Calculated properties

amorphous In-Ga-O with In:Ga = 1:2, O atom (bonded to 2 In and 2 Ga; to 1 In and 2 Ga without the defect; 2.99 Å from the defect) at an O vacancy (charge 0; the missing O was bonded to 1 In and 2 Ga; nearest metals Ga at 1.4 Å, Ga at 2.0 Å, In at 2.1 Å, Ga at 3.4 Å and Ga at 3.4 Å) by r2SCAN (remark: such values missed their lab check; a learned potential made the glass) -> ¹⁷O C_Q 3.18 MHz, EFG asymmetry parameter η 0.46
gaseous MoCl3(NMe2)⁺, doublet, cation of: trichloro(dimethylamido)molybdenum by ωB97X-D3(BJ) -> largest chlorine–molybdenum–nitrogen bond angle 112 degrees
InGaZnO$_4$ (amorphous, low density, 5.53 g/cm³), O atom (bonded to 4 In; 3.57 Å from the defect) at interstitial H (charge -1; as a hydroxyl; nearest metals In at 2.6 Å, In at 2.7 Å, In at 2.9 Å, Ga at 3.1 Å and In at 3.3 Å) by r2SCAN (remark: such values missed their lab check; a learned potential made the glass; metals trap two of the electrons, and in HSE06 such forms are almost never as stable as charge +1) -> ¹⁷O C_Q 3.78 MHz, EFG asymmetry parameter η 0.41
amorphous In-Zn-O with In:Zn = 1:3, Zn atom (bonded to 5 O; to 4 O without the defect; 3.34 Å from the defect) at an O vacancy (charge +2; the missing O was bonded to 2 In and 2 Zn; nearest metals In at 2.1 Å, Zn at 2.6 Å, Zn at 2.6 Å, In at 2.7 Å and Zn at 3.2 Å) by LAK on r2SCAN geometries (remark: such values missed their lab check; a learned potential made the glass; includes a lasting rearrangement of the glass) -> C_Q(⁶⁷Zn) 31.1 MHz